Computed values

[r2SCAN+rVV10] P4/mmm TiAl(101) on R3m Sb2TeSe2(0001) (remark: this method failed a lab check: work of separation): separation work = 0.974 J m-2
[r2SCAN+rVV10 with HSE06 band edges] orthorhombic HfGeTe4(010) grown on orthorhombic Ag2O3(110): valence band offset Ev(HfGeTe4) − Ev(Ag2O3) = 1.62 eV, conduction band offset Ec(HfGeTe4) − Ec(Ag2O3) = 0.572 eV
[r2SCAN+rVV10] layered LiNbO2(0001) on top of tetragonal CuInSe2(103): separation work = 0.772 J m-2, closest atomic contact across the interface = 2.49 Å, interface dipole Δ = -3.80 eV
[r2SCAN+rVV10] 1L-Sb2Te3 supported on Bi(0001): unrelaxed work of adhesion = 0.316 J m-2, interfacial spacing = 3.21 Å, work function Φ of the contact = 3.97 eV, vacuum-level shift ΔE_vac upon sheet adsorption = 0.247 eV
[r2SCAN+rVV10 with HSE06 band edges] cubic ZnS(110) grown on cubic Si(110), coincidence cell 2: valence band offset Ev(ZnS) − Ev(Si) = -1.75 eV, conduction band offset Ec(ZnS) − Ec(Si) = 0.540 eV [experimental value: the interface of Si with ZnS: valence band offset 0.7 eV (in size, (111) face)]
[r2SCAN+rVV10] Pm-3m TmIn3(110) on I4/m Zr5Te4(100): separation work = 1.11 J m-2, closest atomic contact across the interface = 2.90 Å, ΔΦ (TmIn3 relative to Zr5Te4) = 0.00524 eV
[r2SCAN+rVV10] hexagonal La(0001) on top of cubic ZrRh3(111): separation work = 3.66 J m-2, closest atomic contact across the interface = 2.48 Å, ΔΦ (La relative to ZrRh3) = -1.17 eV
[DFT-r2SCAN] Nb3Te2 (I4/mmm): net magnetic moment μ = 0.00 μB per atom
[r2SCAN+rVV10 with HSE06 band edges] Fm-3m LaBi(100) on P63/mmc InGaO3(10-12) (remark: this method failed a lab check: a barrier's change between two metals on one substrate): Schottky barrier height for electrons = -0.369 eV, Schottky barrier height for holes = 3.67 eV
[r2SCAN+rVV10 with HSE06 band edges] cuprite Cu2O(110) grown on tetragonal PbClF(001): valence band offset Ev(Cu2O) − Ev(PbClF) = 3.57 eV, conduction band offset Ec(Cu2O) − Ec(PbClF) = 1.23 eV
[r2SCAN+rVV10] tetragonal InGaP2(112) [zincblende (110)] on top of hexagonal MoSe2(0001): separation work = 0.277 J m-2, closest atomic contact across the interface = 3.36 Å, interface dipole Δ = 0.0621 eV
[r2SCAN+rVV10] cubic GaSb(110) on top of orthorhombic MoO3(100), coincidence cell 2: separation work = 0.440 J m-2, closest atomic contact across the interface = 1.84 Å, interface dipole Δ = -2.28 eV
[r2SCAN+rVV10 with HSE06 band edges] tetragonal LaOBr(001) grown on cubic ScAuSn(100): valence band offset Ev(LaOBr) − Ev(ScAuSn) = -4.04 eV, conduction band offset Ec(LaOBr) − Ec(ScAuSn) = 0.831 eV
[r2SCAN+rVV10] Fm-3m Al(110) on P213 ZrOS(110) (remark: this method failed a lab check: work of separation): separation work = 0.994 J m-2
[r2SCAN+rVV10] monoclinic Nb2O5(100) on top of hexagonal BeO(0001)B, coincidence cell 3: separation work = 1.97 J m-2, closest atomic contact across the interface = 1.66 Å, interface dipole Δ = -0.566 eV
[DFT-HSE06] Sr5Ga6O14 (P21/c): minimum vertical separation between the two lowest conduction bands near the CBM (HSE06, up to 5 eV) = 1.43 eV
[r2SCAN+rVV10 with HSE06 band edges] rhombohedral Bi2Te2Se(0001) grown on cubic BaO(100): valence band offset Ev(Bi2Te2Se) − Ev(BaO) = 0.112 eV, conduction band offset Ec(Bi2Te2Se) − Ec(BaO) = -2.82 eV
[r2SCAN+rVV10] P21/m V2O5(001) on Fd-3m C(110): closest atomic contact across the interface = 1.39 Å
[r2SCAN+rVV10] Fm-3m Pt(100) on F-43m CdSe(110), fit 2: closest atomic contact across the interface = 2.42 Å, interface dipole Δ = 0.823 eV
[r2SCAN+rVV10 with HSE06 band edges] Pnma GdGaO3(110) on P63mc ZnO(10-10) (remark: 4f levels left out): valence band offset Ev(GdGaO3) − Ev(ZnO) = -0.794 eV, conduction band offset Ec(GdGaO3) − Ec(ZnO) = 2.51 eV
[r2SCAN+rVV10] Cmcm ZrSi(111) on Fm-3m ZrO2(111) (remark: this method failed a lab check: work of separation): separation work = 1.18 J m-2
[r2SCAN+rVV10 with HSE06 band edges] 1L-InSe/1L-WSTe (remark: this method failed a lab check: barrier for holes): valence band offset Ev(WSTe) − Ev(InSe) = 1.76 eV
[r2SCAN+rVV10] trigonal MgCl2(0001) on top of hexagonal AlN(0001)A: closest atomic contact across the interface = 3.17 Å
[r2SCAN+rVV10] cubic FeCo(110) on top of rock-salt NiO(100): closest atomic contact across the interface = 2.00 Å, interface dipole Δ = 1.03 eV
[r2SCAN+rVV10 with HSE06 band edges] rhombohedral AgScO2(0001) grown on rhombohedral ZnPtF6(01-12): valence band offset Ev(AgScO2) − Ev(ZnPtF6) = 2.95 eV, conduction band offset Ec(AgScO2) − Ec(ZnPtF6) = 2.21 eV
[DFT-r2SCAN] amorphous Al2O3/W3Hf interface (remark: a learned potential made the glass; this method failed a lab check: effective work function on HfO₂): metal gate effective work function = 3.78 eV
[r2SCAN+rVV10 with HSE06 band edges] cubic La2O3(110) grown on tetragonal AlInAs2(100) [zincblende (110)], coincidence cell 2: valence band offset Ev(La2O3) − Ev(AlInAs2) = -2.73 eV, conduction band offset Ec(La2O3) − Ec(AlInAs2) = 0.785 eV
[r2SCAN+rVV10 with HSE06 band edges] R-3c FeBO3(0001) on Fm-3m Na2Se(111): valence band offset Ev(FeBO3) − Ev(Na2Se) = -2.29 eV, conduction band offset Ec(FeBO3) − Ec(Na2Se) = -1.51 eV
[r2SCAN+rVV10 with HSE06 band edges] cubic ZnSe(100) grown on tetragonal ThOTe(001), coincidence cell 2: valence band offset Ev(ZnSe) − Ev(ThOTe) = -0.160 eV, conduction band offset Ec(ZnSe) − Ec(ThOTe) = 1.64 eV
[r2SCAN+rVV10] cubic TiC(100) on top of monoclinic Nb6C5(11-1): separation work = 3.09 J m-2, closest atomic contact across the interface = 2.08 Å, ΔΦ (TiC relative to Nb6C5) = 0.976 eV
[r2SCAN+rVV10 with HSE06 band edges] tetragonal Rb2HgO2(101) grown on hexagonal MoTe2(0001): valence band offset Ev(Rb2HgO2) − Ev(MoTe2) = 0.180 eV, conduction band offset Ec(Rb2HgO2) − Ec(MoTe2) = 2.36 eV
[r2SCAN+rVV10] I4/mcm CuAl2(110) on Pm-3m YB6(110), fit 3: separation work = 2.24 J m-2, closest atomic contact across the interface = 2.15 Å, ΔΦ (CuAl2 relative to YB6) = -1.20 eV